Computed values

Compound  Space group  Functional  Bulk modulus [GPa]
Ba3MgO  #221  DFT (r2SCAN)  28
NZn3Zr3  #227  DFT (r2SCAN)  139
O8SiTi3  #215  DFT (r2SCAN)  263
ordered Hf0.5Zr0.5Se0.5S2.5  #6  r2SCAN+rVV10  42